First-principles data

Task: estimate the r²SCAN+U result for Mg6Ni3Fe2O12 (space group P-3m1).
Answer: shear modulus μ 104 GPa and elastic modulus (E) 260 GPa

Task: estimate the r²SCAN result for Cu2ZnMn(AsO4)2 (space group C2/m).
Answer: shear modulus μ 43 GPa and elastic modulus (E) 116 GPa

Task: estimate the r²SCAN+U result for NbCrF$_{6}$ (space group I4/mmm).
Answer: shear modulus μ 21 GPa and elastic modulus (E) 56 GPa

Task: estimate the r²SCAN+U result for W$_{2}$Nb$_{2}$Cr$_{5}$O$_{18}$ (space group P-42$_{1}$m).
Answer: shear modulus μ 112 GPa and elastic modulus (E) 290 GPa

Q: What does r²SCAN give for tungsten dinitride (space group P6$_{3}$/mmc)?
A: The shear modulus μ is 241 GPa and the elastic modulus (E) is 595 GPa.

Q: What does r²SCAN give for Zn3Fe2SiS8 (space group P-4)?
A: The shear modulus μ is 27 GPa and the elastic modulus (E) is 67 GPa.

Q: What does r²SCAN give for Os$_{3}$RuO$_{8}$ (space group Immm)?
A: The shear modulus μ is 106 GPa and the elastic modulus (E) is 281 GPa.

Task: estimate the r²SCAN result for ilmenite-type potassium metaantimonate.
Answer: shear modulus μ 36.9 GPa and elastic modulus (E) 95.5 GPa

Task: estimate the r²SCAN result for Ru$_{3}$TaB (space group Pm-3m).
Answer: shear modulus μ 190 GPa and elastic modulus (E) 470 GPa

Task: estimate the r²SCAN result for iron(III) tantalate (space group Pmc2$_{1}$).
Answer: shear modulus μ 67 GPa and elastic modulus (E) 177 GPa

Q: What does r²SCAN give for silver indium sulfide (space group Pnma)?
A: The shear modulus μ is 24 GPa and the elastic modulus (E) is 65 GPa.

Q: What does r²SCAN give for Y2HfH7 (space group P-3m1)?
A: The shear modulus μ is 49 GPa and the elastic modulus (E) is 128 GPa.